First-principles data

Crystal	Space group	System	Method	Remark	Result
the reaction CCHCH2CHCCHCH2CO* → CCHCH2CHCCHCHCO* + H* on Pt(111)	-	-	rev-vdW-DF2	-	C-H distance in the transition state (breaking bond) 1.51 Å; magnitude of the transition state's imaginary frequency (rigid slab) 788 cm-1; net Bader charge on the adsorbate in the transition state -0.20 e; zero-point correction to the forward barrier -0.16 eV
pseudomorphic Si₀.₅Ge₀.₅ layer on the Si(001) substrate	-	Si atom (bonded to 1 H at 1.71 Å and 4 Si at 2.33 to 2.53 Å; bonded to the added H; 6.3 Å into the Si from the interface) at interstitial H (charge -1; 7.3 Å into the Si from the interface) in a stack	PBEsol ΔSCF on HSE06 geometries	atoms' shifts narrowly missed their lab check; one small model of the interface; the frozen core made Si's shifts 12% too large in test molecules; includes this model's interface dipole	core-level Si 2p binding-energy shift (relative to the mean line inside the Si0.5Ge0.5 without the defect) -0.37 eV; initial-state part of the Si 2p shift (relative to the mean line inside the Si0.5Ge0.5 without the defect) -0.45 eV; final-state (screening) part of the Si 2p shift (relative to the mean line inside the Si0.5Ge0.5 without the defect) 0.08 eV
aqueous conversion of [Co(C9H6NO)(H2O)4]⁺ (octahedral, quartet, ligand bound by 1 phenolic O and 1 ring N) to [Co(C9H6NO)(H2O)3]⁺ (trigonal bipyramidal, quartet, ligand bound by 1 phenolic O and 1 ring N)	-	balanced by liquid water; ligand, in any protonation state: 8-hydroxyquinolinate	LC-ωPBE-D3(BJ)/SMD//B3LYP-D4 with no outer waters	not checked against measurements	standard Gibbs energy change at 25 °C 6.9 kJ/mol
corundum (Al₂O₃)	-	C_O-Ga_Al, charge -1, spin 1/2, about C1 symmetry, nucleus: Al with 5 O at 1.88 to 2.05 Å and 1 C at 1.89 Å, 1.89 Å from the atom with the most spin	HSE06	the isotropic part lacks core polarization	isotropic ²⁷Al hyperfine coupling a -19.9 MHz; axial ²⁷Al hyperfine coupling b (A∥ = a + 2b) 3.00 MHz
cubic NbC	Fm3̄m	Fᵢ, F takes a site of C and pushes that atom out, under 1 bar each of HF and H2, if no compound forms	PBEsol on rescaled r²SCAN geometries	not checked against measurements; the defect's cell may have distorted, which slightly raises its energy	log10 of the solubility in F atoms per host atom (100 °C) -62.1; log10 of the solubility in F atoms per host atom (400 °C) -35.9; log10 of the solubility in F atoms per host atom (800 °C) -23.6
cubic RuTi	Pm3̄m	Fe diffusion by exchange with a vacancy, on Ti's site, paired with a vacancy of Ti	optB86b-vdW on r²SCAN geometries	not checked against measurements; an upper bound; activation energies built on it missed their lab check	migration barrier (in all three dimensions) 2.58 eV; top of the highest hop in which the guest moves (above the lowest guest-vacancy pair) 2.32 eV
tetragonal ordered Mg₀.₅Zn₀.₅Se	P4̄m2	Ba_Zn, an ordered alloy, in the growth that favours it most, with chemical potentials relative to the elements of -3.17 eV for Ba and 0 eV for Zn	r²SCAN+rVV10 with HSE06 band edges + a polaron self-interaction correction	not converged with the cell's size; not checked against measurements	formation energy with Fermi level at valence band top (charge +1) 1.41 eV
reaction CH4* → CH3* + H* on Si-terminated C54-TiSi2(111) precovered with 10.3 CH3 per nm²	-	1.36 nm² cell	r²SCAN+rVV10//rev-vdW-DF2	the same calculation in rev-vdW-DF2 missed its lab check on clean surfaces' barriers; the surface itself rearranges; the layer rearranges into a lower form than its reference; the layer has a lower arrangement that the search missed; the barrier may be too high, as the path starts above the reactants' lowest state; counts from the reactant's rearranged layer; the top may be too high, as its layer is in a higher form than the reactant's; may include a further rebuilding of the surface	activation barrier from the adsorbed reactant 3.34 eV